Computed values

crystal	system	functional	remark	longest Al-C bond length in the adsorbate [angstrom]	max. C-C bond length (adsorbate) [angstrom]
Al(CH3CH(CH2)CH3)3 adsorbed on Al-terminated RuAl(100) precovered with 1.9 (EtCp) per nm²	1.61 nm² cell	rev-vdW-DF2	the layer rearranges into a lower form than its reference	2.01	1.54